{"compound": "ordered Sn0.1Ge0.9", "space_group": "R3m", "method": "WC", "remark": "doubtful", "density of states within about 0.2 eV of the Fermi level [states/eV per atom]": 0.045}
{"compound": "γ-Ge3N4", "space_group": "Fd-3m", "method": "r2SCAN+D3(BJ)", "mean electronic relative permittivity": 6.357}
{"compound": "Ga5InN6", "space_group": "P31m", "system": "+1% biaxial strain in the (10-10) plane", "method": "GFN1-xTB (tight binding)", "energy relative to the unstrained cell [meV/atom]": 1.599, "mean in-plane stress, positive in tension [GPa]": 1.847}
{"compound": "GeSiCSn", "space_group": "Cm", "method": "DFT-LDA", "volume [Å³/atom]": 18}
{"compound": "BaLaSi4", "space_group": "P2/m", "method": "PET-OMAD-S (machine-learned potential)", "lowest optical phonon at the zone centre (negative if imaginary) [cm⁻¹]": -47.91}
{"compound": "ordered Cs0.5Rb0.5W2S6", "space_group": "F-43m", "method": "DFT-LDA", "volume [Å³/atom]": 26}
{"compound": "PSnSr", "space_group": "P4/nmm", "method": "SCAN", "density of states within about 0.2 eV of the Fermi level [states/eV per atom]": 0.266}
{"compound": "Al2GaP3", "space_group": "Cc", "system": "+3.6% biaxial strain in the (010) plane, other dimensions held", "method": "DFT-LDA", "calculated smallest direct gap [eV]": 1.612}
{"compound": "Ge11Pb5", "space_group": "P3m1", "method": "PET-OMat-S (machine-learned potential)", "bulk modulus [GPa]": 42}
{"compound": "AlLiN4Si2", "space_group": "I-4", "method": "PBE+D3(BJ)", "formation energy [eV/atom]": -1.4}
{"compound": "CoMnO2", "space_group": "R-3m", "method": "RPBE", "calculated band gap [eV]": 0.0}
{"compound": "InNiSn", "space_group": "Amm2", "method": "DFT (PBEsol)", "remark": "doubtful", "density of states within about 0.2 eV of the Fermi level [states/eV per atom]": 0.510}